Computed values

We ran DFT-r2SCAN on tetragonal (P42/nmc) Hf0.5Zr0.5O2 with La on 3.12% of the cation sites, Gd on 3.12% of the cation sites and compensating vacancies on 1.56% of the O sites (stress-free, one quasi-random Hf15Zr15LaGdO63 cell) (remark: the same calculation in r2SCAN+rVV10 missed its lab check; the tetragonal cell is distorted, and is tetragonal only on average) and found that its energy relative to the polar Pca21 phase is 20.4 meV per formula unit.

We ran DFT-r2SCAN on Ta4N3 (I4/mmm, #139) and found that its mean Bader charge of Ta is 1.38 e and its mean Bader charge of N is -1.84 e.

We ran ωB97M-V/C-PCM//B3LYP-D4 on the aqueous cleavage of the Ge-N bond of GeF3-NH2 (a cluster model of the oxidised surface of a nitride of Ge) by acid hydrolysis with H3O⁺ (3 further explicit waters, etchant at 1 mol/L, associative path) (remark: this method missed its lab check; the change with temperature is unreliable) and found that its log10 of the Eyring rate per bond in s⁻¹ (80 °C, 1 mol/L of etchant) is -3.7 and its log10 of the Eyring rate per bond in s⁻¹ (160 °C, 1 mol/L of etchant) is -0.6.

When an O atom (neighbours Ga at 1.87 Å (which has 4 O), Zn at 1.99 Å (4 O), Zn at 2.01 Å (3 O), Zn at 2.05 Å (5 O); 3.15 Å from the defect) at an O vacancy holding one H (charge +1; as H on metal; the missing O was bonded to 2 Ga and 1 Zn; nearest metals Ga at 1.7 Å, Zn at 2.0 Å, Ga at 2.9 Å, Zn at 3.1 Å and Ga at 3.4 Å) in non-crystalline Ga-Zn oxide of metal composition Ga:Zn = 1:5 is calculated with HSE06 ΔSCF on r2SCAN geometries (remark: not checked against measurements; a learned potential made the glass; without the cell's charged background, about 0.2 eV higher per unit of positive charge), the core-level O 1s binding-energy shift (relative to its element's mean in the defect-free film) is 0.42 eV.

When a bilayer of BiTeBr (Te-Bi-Br from the bottom) on BiTeBr (Br-Bi-Te from the bottom) sliding from AcB CaB to AcB AbC stacking (stacking listed bottom to top, anions in uppercase) is calculated with DFT (LDA) (remark: not checked against measurements; the LDA lacks long-range dispersion), the interlayer binding energy is 13.62 meV/Å².

When the oxidative addition Rh(acac)(g) + GeH4(g) → RhH(GeH3)(acac)(g) (acac: acetylacetonate) is calculated with r2SCAN-D4//ωB97X-D3(BJ) (remark: the same calculation in ωB97M-V missed its lab check on transition metals' reaction enthalpies; a ground state's spin is unsure; a species has a lower, rearranged form; the bond is only partly broken in the product), the reaction enthalpy at 298 K is -189.1 kJ/mol.

We ran r2SCAN+rVV10 on the polar Pca2₁ phase of HfO2 with 6.25 cat.% La and compensating vacancies on 1.56% of O sites ((001) film with εxx = εyy = 0% in the film plane, one quasirandom Hf30La2O63 supercell, monodomain, index 1 for the long axis, index 3 for the polarization direction relative to fluorite) (remark: not checked against measurements) and found that its elastic constant C11 is 369 GPa, its elastic constant C22 is 376 GPa, its elastic constant C33 is 378 GPa, its elastic constant C23 is 128 GPa, its elastic constant C13 is 113 GPa and its elastic constant C12 is 143 GPa.

We ran HISS on manganese substituting for aluminum in wurtzite AlN (total magnetic moment 2 μB for q = +2 and 3 μB for q = +1) (remark: such barriers missed their lab check, and real ones can be far lower) and found that its classical capture barrier from the configuration-coordinate curves (hole capture at charge +1) is 0.00 eV and its Marcus capture barrier (hole capture at charge +1) is 0.00 eV.

We ran r2SCAN+rVV10//rev-vdW-DF2 on the step in which adsorbed cyclo[CH2CH2CH2CH2CH2CH2] gives up H to the Mo/Si-terminated MoSi2(110) surface of tetragonal MoSi2, leaving cyclo[CH2CH2CH2CH2CH2CH]* (remark: not checked against measurements) and found that its reaction energy (each species adsorbed separately) is 0.52 eV.

We ran rev-vdW-DF2 on SiIN(C(CH3)(NCH3))(CH3)* → Me-amd* + SiI* on the Co/Si-terminated CoSi2(110) surface (Me-amd: N,N'-dimethylacetamidinate) (remark: this method missed its lab check) and found that its activation barrier from the adsorbed reactant is 0.29 eV.

When the layered hexagonal polymorph of Al0.75Sc0.25N (kept unbuckled) containing 8.33% silicon in its cation sublattice and 8.33% carbon in its anion sublattice (no applied stress, one SQS realization with cell contents Al32Sc12Si4C4N44) is calculated with DFT (LDA) (remark: not checked against measurements), the lattice constant a is 3.362 Å and the lattice constant c is 4.242 Å.

When the reaction Al(EtCp)Cl* → AlCl* + (EtCp)* on Al/Ru-terminated RuAl(110) is calculated with optB88-vdW//rev-vdW-DF2 (remark: the same calculation in rev-vdW-DF2 missed its lab check; an adsorbate's ring lies on the surface, and has nearly left its metal), the activation barrier from the adsorbed reactant is 0.11 eV.

We ran DFT-r2SCAN on an O atom (bonded to 2 In and 1 Zn; to 3 In and 1 Zn without the defect; 2.21 Å from the defect) at interstitial H (charge -1; as H on metal; nearest metals In at 1.8 Å, In at 2.2 Å, Zn at 2.8 Å, In at 3.2 Å and Ga at 3.4 Å) in a-In–Ga–Zn–O with cation ratio In:Ga:Zn = 3:2:1 (remark: not checked against measurements; a learned potential made the glass; usually not the lowest form at this charge; without the cell's charged background, about 0.2 eV higher per unit of positive charge; with the core hole its sign may differ) and found that its initial-state O 1s binding-energy shift (relative to its element's mean in the defect-free film) is -0.55 eV and its initial-state O 1s binding-energy shift (relative to the same atom without the defect) is -0.38 eV.

We ran DFT-r2SCAN on an O atom (bonded to 1 In and 3 Zn; 2.94 Å from the defect) at interstitial H (charge -1; as H on metal; nearest metals In at 1.8 Å, Zn at 1.9 Å, Zn at 2.5 Å, Zn at 3.0 Å and Zn at 3.0 Å) in a-In–Ga–Zn–O with cation ratio In:Ga:Zn = 1:3:6 (remark: not checked against measurements; a learned potential made the glass; usually not the lowest form at this charge; without the cell's charged background, about 0.2 eV higher per unit of positive charge; with the core hole its sign may differ) and found that its initial-state O 1s binding-energy shift (relative to its element's mean in the defect-free film) is -0.26 eV and its initial-state O 1s binding-energy shift (relative to the same atom without the defect) is -0.37 eV.

When the protonolysis channel of the gas-phase WCl5 + CH3C(O)OH reaction leading to W(CH3C(O)O)Cl4 + HCl is calculated with ωB97X-D3(BJ), the activation entropy at 298 K and 1 bar (from separated reactants, doublet path) is -160.1 J/(mol K) and the zero-point contribution to the activation enthalpy (from separated reactants, doublet path) is -7.4 kJ/mol.

When monoclinic HfO2, space group P21/c, with Y on 6.25% and V on 6.25% of cation sites (no applied stress, one SQS realization with cell contents Hf28Y2V2O64) is calculated with r2SCAN+rVV10, the effective coordination number of Y is 6.6, the mean bond length of Y is 2.247 Å, the effective coordination number of Hf is 6.6, the mean bond length of Hf is 2.120 Å, the effective coordination number of V is 4.4 and the mean bond length of V is 1.828 Å.